When Ba2ScPd3As4 (P-4m2) is calculated with r²SCAN, the occupation n_4s per As atom is 1.7, the centre of gravity of the occupied As 4s states with respect to the Fermi energy is -10.92 eV, the occupation n_4p per As atom is 4.0 and the centre of gravity of the occupied As 4p states with respect to the Fermi energy is -2.97 eV.